Within r2SCAN+rVV10, Rh incorporated on the Mo sublattice in 3R-MoS2 is found to have a net atomic charge of Rh from Bader analysis, defect charge state -2 of 0.37 e.
Within r2SCAN+rVV10, Rh incorporated on the Mo sublattice in 2H-MoSe2 (P63/mmc) (remark: this charge state isn't settled) is found to have a net atomic charge of Rh from Bader analysis, defect charge state +2 of 0.18 e, a net atomic charge of Rh from Bader analysis, defect charge state +1 of 0.16 e and a net atomic charge of Rh from Bader analysis, defect charge state -2 of 0.12 e.